First-principles data

According to DFT-PBEsol, substitutional Cd on the Cu site (Cd_Cu) (4-fold site) in Cu5ZnO8 (space group I-4m2) (1 in 10) has a mean density of states in a window of roughly ±0.4 eV centred on EF of 0.658 states/eV per atom, a spin polarization near the Fermi level of 18.33 %, a total spin magnetic moment of the cell of 11.75 μ_B and a largest local magnetic moment (spin contribution) of 0.702 μ_B. According to DFT (r2SCAN), substitutional Ta on the Ti site (Ta_Ti) (14-fold site) in Ti5MoBi2 (space group I4/mmm) (1 in 20) has a mean density of states in a window of roughly ±0.4 eV centred on EF of 0.838 states/eV per atom. At the DFT-PBEsol level, the neutral Ta vacancy (V_Ta) in TaNbW4Mo2 (space group P-4m2) (32-atom cell) shows a mean density of states in a window of roughly ±0.4 eV centred on EF of 0.595 states/eV per atom. At the hybrid DFT (HSE06) level, HfSnS2Te2 (space group Cm) shows a mean density of states in a window of roughly ±0.4 eV centred on EF of 0.202 states/eV per atom. At the DFT (r2SCAN) level, a neutral Cu-on-Mo antisite (next to 9 Al and 3 Cu) in Mo2CuAl9 (space group P312) (36-atom cell) shows an average outward movement of the atoms coordinating the defect site of -0.008 Å and a maximum host-atom displacement Δr_max of 0.111 Å. According to DFT-PBEsol, Li2ZnCdAs2 (space group P-4m2) has an elastic constant C44 of 41.64 GPa, a Poisson's ratio νH in the Hill approximation of 0.228, a polycrystalline longitudinal sound velocity of 4.567 km s⁻¹, a S-wave velocity of the polycrystalline material of 2.712 km s⁻¹ and a ΘD (elastic) of 337.7 K. At the r2SCAN+SOC level, neutral Ba on the Sr site (Ba_Sr) in Ba2SrCa (space group F-43m) (32-atom cell) shows a mean density of states in a window of roughly ±0.4 eV centred on EF of 1.399 states/eV per atom. At the DFT-PBEsol level, MoO2 (space group Fm-3m) shows a largest local magnetic moment (spin contribution) of 1.401 μ_B. At the rVV10 level, Hf2ZrSn2S10 (space group Cm) (remark: doubtful: the gap is so narrow that the bands may be inverted) shows a hole effective mass mh* harmonically averaged over directions of 0.595 m₀. According to MACE-MPA-0 (machine-learned potential), Rh3Cu3Ag (space group Cmcm) has a B0 of 148 GPa. At the LDA+U level, a (100)-oriented VBiO3 surface (space group Pnma) (11.2 Å film) shows a largest local magnetic moment (spin contribution) of 1.857 μ_B. According to HSE12s, Ti6Al7 (space group R-3m) has a mean density of states in a window of roughly ±0.4 eV centred on EF of 0.389 states/eV per atom. At the optB88-vdW level, PtInF6 (space group C2/m) (remark: doubtful: a missing or small moment may come from starting with too little spin, or none) shows a mean density of states in a window of roughly ±0.4 eV centred on EF of 0.345 states/eV per atom. At the r2SCAN+D3(BJ) level, neutral Ga on the As site (Ga_As) (site 2 of 2) in In6GaP5As2 (space group Cm) (42-atom cell) shows a computed gap between the highest occupied and lowest unoccupied levels of 0.000 eV. At the DFT-PBEsol level, substitutional Be on the Si site (Be_Si) in Mg2SiO4 (space group P-3m1) (1 in 6) shows a total spin magnetic moment of the cell of 2 μ_B and a largest local magnetic moment (spin contribution) of 0.400 μ_B. According to DFT (r2SCAN), the neutral Ca self-interstitial (Ca_i) in Ca8N4Se (space group I-4m2) (26-atom cell) has a maximum host-atom displacement Δr_max of 2.121 Å. At the BEEF-vdW level, Al substituting for V in V3Co (space group Pm-3n) (1 in 24) shows a mean density of states in a window of roughly ±0.4 eV centred on EF of 1.064 states/eV per atom. According to DFT-PBEsol, a (100) thin film of In8Al (about 10 Å thick, with Cd for the outermost In) has an average nearest-neighbor distance of 3.057 Å, a vertical height h between the lowest and highest atoms of 7.742 Å and a dNN between a substituted site and the rest of the film of 3.041 Å. According to HISS, Li2TlI3 (space group P-4m2) has a B0 of 17 GPa. According to DFT-PBEsol, BaZnGa (space group P63/mmc) has an elastic constant C33 of 56.40 GPa, an elastic constant C44 of 13.69 GPa, a Poisson's ratio νH in the Hill approximation of 0.332, a polycrystalline longitudinal sound velocity of 3.233 km s⁻¹, a S-wave velocity of the polycrystalline material of 1.623 km s⁻¹ and a ΘD (elastic) of 179.5 K. At the DFT (r2SCAN) level, Ge substituting for C (site 5 of 8) in TaSiC2 (space group Cm) (1 in 24) shows a mean density of states in a window of roughly ±0.4 eV centred on EF of 0.331 states/eV per atom. According to DFT (r2SCAN), Ge2Si5C (space group Cm) has a formation energy per atom of 0.29 eV atom⁻¹. At the OFR2 level, a neutral Nb vacancy in half-Heusler NbIrGe (space group F-43m) (24-atom cell) (remark: doubtful) shows a total spin magnetic moment of the cell of 0.333 μ_B and a largest local magnetic moment (spin contribution) of 0.055 μ_B. At the optB88-vdW level, a (10-10)-oriented PdSn surface (space group P63/mmc) (7.1 Å film) shows a work function Φ of 4.37 eV. At the SevenNet-l3i5 (machine-learned potential) level, CaNiAl (space group Pbcm) shows a cell volume per atom of 19.3 Å^3/atom. At the PET-OMat-S (machine-learned potential) level, the neutral Ir vacancy (V_Ir) (site 3 of 3) in MoIr5Al4 (space group P4/mmm) (40-atom cell, from the pure elements) shows a formation energy of 1.59 eV. According to hybrid DFT (HSE06), a (001) thin film of RbAgS3 (about 10 Å thick (on the ordered crystal's own axes), with Te for the outermost S) has a computed smallest valence-to-conduction band gap at the same k-point of 2.244 eV. According to PBEsol+SOC, a (311)-oriented L12 Ni3Al surface (4.2 Å film) has a computed band gap Eg of 0.00 eV. When bulk Ni3Al (Cu3Au type, Pm-3m) is measured, the band gap is 0 eV (a metal, no gap). At the hybrid DFT (HSE06) level, a (100)-oriented Fe4ZnGa surface (space group C2/m) (10.5 Å film) shows a magnetic moment of 1.86 μB/atom. According to r2SCAN+SOC, La14AlSn (space group P4/mmm) has a mean density of states in a window of roughly ±0.4 eV centred on EF of 1.280 states/eV per atom. According to GW (G₀W₀@r2SCAN), substitutional P on the S site (P_S) (next to 1 Hf and 2 Sn) in a sheet of HfSnS4 (6.25% P) has a computed largest Eg near the Fermi energy of 2.002 eV and a computed gap between the highest occupied and lowest unoccupied levels of 2.002 eV. At the DFT (LDA) level, a (100) thin film of BaMgIn3 (about 7 Å thick, with Tl for the outermost In) shows a mean density of states in a window of roughly ±0.2 eV centred on EF of 0.701 states/eV per atom.